Calculated properties

Q: What does r2SCAN on r2SCAN+rVV10 geometries give for a B atom (in B2H6; bonded to 3 H, and to N and Ta of the surface) of reacted B2H6 (rearranged) on bare, distorted (100) surface of cubic TaN (surface concentration Γ = 0.65 nm⁻²) (remark: the thin slab distorts; the surface is metastable, as it has a lower form; other products may be lower)?
A: The Bader effective charge of boron in the ground state is 1.89 e, the q_Bader(B) with the core hole (hole charge included) is 0.34 e and the gain in QTAIM electron population of the adsorbate due to the core hole (exaggerates the charge transfer) is 1.00.

Q: What does r²SCAN give for O vacancy decorated with 2 H atoms near the amorphous Al2O3/amorphous InGaZn4O7 interface (6.4 Å from interface 1 on the amorphous InGaZn4O7 side) (remark: one site in one model; one charge is only metastable; the glass itself may hold the carrier; the passivant doesn't stay bonded at the defect; includes a wider rearrangement of the stack; the same calculation in HSE06 missed its lab check)?
A: The (+4/+3) charge transition level above the VBM of amorphous InGaZn4O7 is 1.74 eV.

Q: What does HSE06 give for the point defect Cl_{C} in B4C in Cm (Wyckoff 2a site, 4-fold coordinated by B, mean neighbour distance 1.56 Å) (remark: the host's gap may be too narrow)?
A: The (3+/2+) charge transition level above the VBM is 0.65 eV, the (3+/2+) charge transition level below the CBM is 3.15 eV, the (2+/1+) charge transition level above the VBM is 1.12 eV, the (2+/1+) charge transition level below the CBM is 2.68 eV, the (1+/0) charge transition level above the VBM is 2.17 eV and the donor ionization energy (1+/0) is 1.63 eV.

Q: What does r2SCAN on r2SCAN+rVV10 geometries give for a Hf atom (bonded to 4 O, and to O of the surface) of intact adsorbed Hf(OEt)4 on hydroxylated α-Al2O3(0001), with 15.3 bridging OH per nm² (coverage 0.73 per nm²)?
A: The Bader effective charge of hafnium in the ground state is 2.60 e, the q_Bader(Hf) with the core hole (hole charge included) is 2.73 e and the gain in QTAIM electron population of the adsorbate due to the core hole (exaggerates the charge transfer) is 0.16.

Q: What does PBEsol (partly with r2SCAN force constants) + T-matrix and Boltzmann transport give for Sc on In's site in ZnInGaO4 in R3m (ordered model, neutral, 1e20 defects/cm³, averaged over directions) (remark: the same calculation in r2SCAN missed its lab check; the real, disordered material conducts heat much less well)?
A: The lattice thermal conductivity κL at 300 K in the mass-only approximation for defect scattering is 22.0 W/m-K and the κ_lat at 300 K with the defect modeled as a pure force-constant perturbation is 22.9 W/m-K.

Task: estimate the r²SCAN result for a Ga atom (with a share of the trapped electrons; neighbours O at 1.86, 1.87 and 1.99 Å; nearest metal In at 2.79 Å; 1.6 Å from the defect) at an O vacancy (charge 0; the missing O was bonded to 3 In and 1 Ga; nearest metals Ga at 1.6 Å, In at 1.9 Å, In at 2.4 Å, In at 2.5 Å and In at 3.7 Å) in a-In-Ga-O (cation ratio In:Ga = 3:1) (remark: not checked against measurements; a learned potential made the glass; with the core hole its sign may differ).
Answer: initial-state ΔBE(Ga 1s) vs. the Ga mean in the defect-free film 0.53 eV and initial-state ΔBE(Ga 1s) vs. the same atom without the defect 0.14 eV

Task: estimate the r2SCAN on r2SCAN+rVV10 geometries result for intact adsorbed Si(nPr)(OMe)3 on dried amorphous SiO2, with strained, exposed Si and 1.4 free OH per nm² (coverage 0.69 per nm²) (remark: one small patch, and a learned potential made the glass; the surface is metastable, as it has a lower form).
Answer: vacuum-level shift upon adsorption (vs. the adsorbate-free surface) -1.24 eV

Task: estimate the r2SCAN+rVV10//rev-vdW-DF2 result for adsorbed layer of F atoms on N/Ti-terminated TiN(100) (1.07 nm² of surface per periodic cell) (remark: not checked against measurements; the surface itself rearranges; at best metastable in rev-vdW-DF2; may be far too high, as forms that rebuild the surface were set aside).
Answer: adlayer formation energy per adsorbate at 16.8/nm², with gas-phase F2 as the reference state -3.66 eV

Task: estimate the PBEsol result for the band of the N-H stretch of hydrogen-bonded NH3 bonded to Al (the lower in wavenumber of 2 such; 3 modes per cell) on AlN(0001) with 0.75 ML NH2 and 0.25 ML NH3 on the top-layer Al atoms (cell covering 1.0 square nanometres) (remark: not checked against measurements; the slab has an unscreened polarization field; rough, from few k-points).
Answer: in-plane infrared intensity Ix + Iy per cell 5100 km/mol

Task: estimate the DD-PBE0 result for missing oxygen atom in amorphous In-Ga-Zn oxide with In, Ga and Zn in the atomic ratio 5:1:6 (mean over sites, Fermi level at the conduction band minimum, against ½O2) (remark: a learned potential made the glass; not checked against measurements).
Answer: charged-state formation energy (q = +2) 3.42 eV

Task: estimate the r2SCAN+rVV10 result for polar o-HfO2 with 6.25% of the cations replaced by Ti (zero stress, one Hf30Ti2O64 special quasirandom structure (SQS)).
Answer: mean Z* of Ti 5.18 e, mean Z* of Hf 5.23 e and mean Z* of O -2.61 e

Q: What does r2SCAN+rVV10 give for the reaction HfCl4 → HfCl3* + Cl* at a full inhibitor layer of benzotriazole (bound by benzotriazole → C6H4N3* + ½ H2; 4.7 per nm²) on Cu (111), bare (cell footprint 1.48 nm²) (remark: not checked against measurements; from a constrained structure, not a true saddle)?
A: The ETS relative to the separated reactants is 1.81 eV, the activation energy from the adsorbed state is 2.15 eV and the shift of the transition-state energy by the inhibitor, inhibited less uninhibited surface, each at its best site is 2.92 eV.